Task: estimate the r²SCAN-L result for a thin (10-11)-oriented layer of Cr2Rh2C (thickness t ≈ 9 Å (ordered-cell indices), Mo substitution at the outermost Cr sites).
Answer: near-Fermi-level density of states (DOS, window half-width ≈ 0.2 eV) 1.008 states/eV per atom

Q: What does DFT (r2SCAN) give for NaCeSe2 [R-3m]?
A: The magnetization M is 0.2 μB per atom.